{"formula": "Cl3InTl2", "sg": "Cmcm", "xc": "r2SCAN+rVV10", "splitting of the top two valence bands [eV]": 0.00}
{"formula": "BaSr8As6", "sg": "R-3", "xc": "r2SCAN+rVV10", "splitting of the top two valence bands [eV]": 0.48}
{"formula": "Al7Se10", "sg": "R32", "xc": "r2SCAN+rVV10", "splitting of the top two valence bands [eV]": 0.02}
{"formula": "CuAu-I ordered As2GaIn", "sg": "P-4m2", "xc": "r2SCAN+rVV10", "splitting of the top two valence bands [eV]": 0.00}